Relaxed structures from a DFT study of F on O's site next to a vacancy of O in La2O3 (P-3m1)

They can include metastable forms and reference structures, such as a clean host or a free molecule. Learned potentials proposed many of the starting structures, and made any amorphous part.

A periodic cell (FLa48O70, charge -2, net moment 3 μB), relaxed in r2SCAN:
119
Lattice="0 13.632 0 11.8057 -6.816 0 0 -6.816 -12.2535" pbc="T T T"
O 9.85 -7.905 -11.353
O 3.977 -4.573 -11.351
O 7.88 -4.542 -11.353
O 1.955 -1.089 -11.353
O 7.828 2.244 -11.351
O 0 2.276 -11.377
O 3.926 2.274 -11.353
O 5.911 -7.951 -11.347
O 5.894 -1.135 -11.347
O 9.823 -1.134 -11.305
O 1.983 5.682 -11.305
La 1.923 -5.595 -10.809
La 0 -2.378 -10.792
La 9.882 1.221 -10.809
La 0 4.524 -10.753
La 7.923 -9.111 -10.719
La 5.921 -5.69 -10.696
La 9.852 -5.678 -10.698
La 3.882 -2.295 -10.719
La 7.858 -2.262 -10.69
La 1.953 1.139 -10.698
La 5.884 1.126 -10.696
La 3.948 4.554 -10.691
O 9.772 -10.154 -9.155
O 7.895 -6.795 -9.16
O 5.9 -3.43 -9.168
O 9.832 -3.395 -9.164
O 2.034 -3.338 -9.155
O 3.91 0.02 -9.16
O 1.973 3.421 -9.164
O 5.905 3.386 -9.168
F 0 6.678 -9.168
O 4.024 -6.892 -9.102
O 7.782 -0.076 -9.103
O 0 0.146 -9.113
La 9.831 -7.924 -7.698
La 7.859 -4.563 -7.666
La 3.924 -4.547 -7.713
La 9.766 -1.18 -7.669
La 1.974 -1.108 -7.698
La 5.894 -1.139 -7.685
La 0 2.278 -7.664
La 3.947 2.254 -7.666
La 7.881 2.269 -7.713
La 2.04 5.636 -7.669
La 5.911 5.677 -7.685
La 0 9.194 -7.739
O 9.884 1.114 -7.11
O 1.922 7.93 -7.111
O 5.902 -5.682 -7.009
O 9.828 -5.655 -6.977
O 3.925 -2.272 -7.015
O 7.854 -2.3 -6.991
O 0 -2.229 -7.03
O 5.903 1.134 -7.009
O 1.977 1.161 -6.977
O 3.951 4.516 -6.991
O 7.88 4.544 -7.015
O 0 4.589 -7.03
O 3.907 -4.556 -5.274
O 9.819 -1.137 -5.252
O 7.898 2.26 -5.274
O 1.986 5.679 -5.252
O 0 9.121 -5.27
O 9.837 -7.935 -5.235
O 7.855 -4.554 -5.208
O 1.968 -1.119 -5.235
O 5.898 -1.139 -5.238
O 0 2.296 -5.211
O 3.95 2.262 -5.208
O 5.907 5.677 -5.238
La 5.882 -5.689 -4.571
La 3.925 -2.272 -4.58
La 0 -2.247 -4.571
La 5.924 1.127 -4.571
La 9.861 1.14 -4.61
La 7.88 4.544 -4.58
La 0 4.566 -4.562
La 1.945 7.956 -4.61
La 9.831 -5.67 -4.54
La 7.857 -2.279 -4.548
La 1.975 1.146 -4.54
La 3.948 4.537 -4.548
O 0 6.868 -3.163
O 5.854 -3.403 -3.081
O 9.743 -3.349 -3.087
O 0 -0.095 -3.067
O 3.965 -0.026 -3.094
O 7.855 0.019 -3.089
O 5.951 3.413 -3.081
O 9.837 3.384 -3.09
O 2.062 3.467 -3.087
O 3.951 6.836 -3.089
O 7.84 6.79 -3.094
O 1.968 10.2 -3.09
La 5.86 -1.115 -1.554
La 0 2.283 -1.556
La 7.883 2.276 -1.559
La 5.946 5.701 -1.554
La 0 9.048 -1.591
La 3.923 9.092 -1.559
La 7.867 -4.509 -1.549
La 9.806 -1.166 -1.543
La 1.928 -1.128 -1.529
La 3.938 2.308 -1.549
La 1.999 5.65 -1.543
La 9.877 5.688 -1.529
O 9.759 -5.706 -0.989
O 2.046 1.11 -0.989
O 0 4.627 -1.016
O 3.915 -2.27 -0.884
O 7.807 -2.24 -0.905
O 5.916 1.145 -0.899
O 9.838 1.134 -0.91
O 7.89 4.546 -0.884
O 3.999 4.576 -0.905
O 1.967 7.95 -0.91
O 5.889 7.96 -0.899
O 0 11.286 -0.896

A periodic cell (FLa48O70, charge -3, net moment 2 μB), relaxed in r2SCAN:
119
Lattice="0 13.632 0 11.8057 -6.816 0 0 -6.816 -12.2535" pbc="T T T"
O 11.8 -4.539 -11.376
O 3.926 2.277 -11.351
O 5.907 -7.955 -11.342
O 9.841 -7.903 -11.344
O 3.999 -4.601 -11.316
O 7.884 -4.537 -11.349
O 1.941 -1.053 -11.321
O 5.899 -1.13 -11.328
O 9.82 -1.133 -11.295
O 7.823 2.244 -11.344
O 1.978 5.675 -11.3
La 1.892 -5.563 -10.833
La 0.016 -2.413 -10.819
La 9.876 1.221 -10.808
La 7.923 -9.113 -10.716
La 5.93 -5.696 -10.693
La 9.856 -5.679 -10.697
La 3.849 -2.313 -10.734
La 7.854 -2.262 -10.685
La 11.802 -2.29 -10.749
La 5.877 1.127 -10.692
La 1.95 1.152 -10.693
La 3.942 4.559 -10.687
O 9.764 -10.173 -9.155
O 7.901 -6.795 -9.153
O 5.915 -3.44 -9.153
O 9.836 -3.392 -9.157
O 2.017 -3.347 -9.167
F 11.795 -0.132 -9.167
O 1.974 3.428 -9.152
O 5.901 3.384 -9.159
O 4.049 -6.923 -9.077
O 11.802 -6.628 -9.09
O 7.783 -0.071 -9.092
O 3.905 0.043 -9.141
La 9.832 -7.917 -7.706
La 3.924 -4.553 -7.726
La 7.857 -4.563 -7.663
La 9.766 -1.179 -7.664
La 1.969 -1.098 -7.707
La 5.889 -1.141 -7.695
La 3.944 2.252 -7.652
La 7.879 2.265 -7.711
La 11.804 2.379 -7.75
La 2.044 5.635 -7.666
La 5.908 5.672 -7.68
La -0.001 2.283 -7.649
O 9.884 1.113 -7.106
O 1.921 7.926 -7.119
O 11.802 -9.04 -7.045
O 5.9 -5.682 -7.008
O 9.829 -5.65 -6.968
O 3.919 -2.274 -7.034
O 7.855 -2.3 -6.995
O 5.9 1.134 -7.004
O 1.977 1.163 -6.958
O 3.951 4.513 -6.972
O 7.885 4.54 -7.018
O -0.001 4.598 -7.019
O 3.905 -4.556 -5.289
O 5.895 -1.143 -5.258
O 9.815 -1.136 -5.251
O 7.894 2.258 -5.275
O 0.002 9.125 -5.287
O 9.834 -7.933 -5.247
O 7.851 -4.557 -5.212
O 1.965 -1.121 -5.246
O 0.001 2.3 -5.195
O 3.949 2.26 -5.191
O 1.986 5.682 -5.243
O 5.913 5.679 -5.237
La 11.799 -9.06 -4.58
La 5.875 -5.686 -4.574
La 3.925 -2.269 -4.591
La 7.852 -2.284 -4.552
La 5.917 1.12 -4.562
La 9.867 1.145 -4.613
La 7.884 4.54 -4.583
La 1.942 7.957 -4.608
La 9.834 -5.667 -4.525
La 11.803 -2.242 -4.542
La 1.976 1.138 -4.519
La 3.952 4.54 -4.532
O 11.787 0.083 -3.197
O 11.795 -6.951 -3.084
O 5.846 -3.404 -3.095
O 9.702 -3.337 -3.099
O 3.981 -0.066 -3.133
O 7.834 0.017 -3.086
O 5.972 3.428 -3.089
O 9.837 3.385 -3.107
O 2.073 3.476 -3.081
O 3.971 6.849 -3.103
O 7.858 6.796 -3.09
O 1.965 10.188 -3.092
La 5.845 -1.109 -1.553
La 11.804 2.219 -1.591
La 7.869 2.282 -1.557
La 5.966 5.712 -1.551
La 3.92 9.081 -1.558
La 7.877 -4.504 -1.546
La 1.918 -1.16 -1.528
La 9.772 -1.157 -1.542
La 0.033 2.303 -1.535
La 3.898 2.336 -1.511
La 2 5.608 -1.509
La 9.887 5.698 -1.525
O 11.757 -2.141 -1.068
O 9.763 -5.702 -0.978
O 2.063 1.044 -1.041
O 3.917 -2.281 -0.88
O 7.782 -2.246 -0.898
O 5.908 1.149 -0.9
O 9.83 1.145 -0.911
O 7.902 4.546 -0.877
O 11.79 4.452 -0.889
O 4.052 4.61 -0.908
O 1.966 7.946 -0.91
O 5.892 7.97 -0.896
